## amorphous InGaZnO4 quenched at 270 K/ps, O atom (bonded to 3 In and 1 Zn at 2.09 to 2.19 Å), undefected host, quenched structure no. 7
HSE06 on r2SCAN geometries results
remark: such values missed their lab check; a learned potential made the glass
electric quadrupole coupling constant C_Q of the O-17 nucleus: 1.16 MHz